First-principles data

DFT (PBE) gives a (010)-oriented surface of Ge2 Hf1 Pt1 [Pmn2_1] (11.7 Å film) a workfunction of 3.8 eV.